LiNd3NiO8Yb (#5) by r²SCAN+U (remark: 4f moments left out) → maximum magnetic moment on an individual atom 0.91 Bohr magnetons, spontaneous magnetization 0.00 T, lowest energy among non-FM spin configurations, referenced to FM -1 meV per magnetic atom
GaLa2MnO6 (#14) by GGA-PBE → calculated band gap 0.87 eV
Li2AlMoO4 (P-1), no spin by r²SCAN+U → ρ 4.84 g/cc
BaHgO2 (#194) by HSE → calculated Eg (direct) 3.98 eV
O10Rb2U3 (#139) by r²SCAN → ΔEf -2.96 eV/atom
Co2Cs2O5 (#12) by r²SCAN+U → ΔEf -1.24 eV/atom
MnMoO4 (#12) by r²SCAN+rVV10 → cell volume per atom 10.2 A^3/atom
BGd2Rh6 (#160) by r²SCAN → cell volume per atom 16.0 A^3/atom